{"compound": "gaseous BMe3", "method": "PBE0-D3(BJ)", "total dipole moment [D]": 0.00, "HOMO energy, E_HOMO [eV]": -8.50, "calculated HOMO–LUMO gap [eV]": 8.29, "ZPE [kJ mol⁻¹]": 295.4, "S°_298 [J/(mol K)]": 322, "strongest IR band position (harmonic) [cm^-1]": 1324}